r2SCAN meta-GGA predicts that cubic Al5CuS8 (space group No. 216) has a B_0 of 98 GPa. r2SCAN+D4 predicts that trigonal AlGeSe3 (space group No. 162) has a B_0 of 34 GPa.